First-principles data

Crystal & Space group & Theory & r2SCAN-calculated energy of nondissociative adsorption of H2O [eV] \\
\hline
Zr13Hg6N8(0001) slab & R-3m & r²SCAN & -0.26 \\
Sc6Rh8Hg3(001) slab & P4/mmm & r²SCAN & -0.17 \\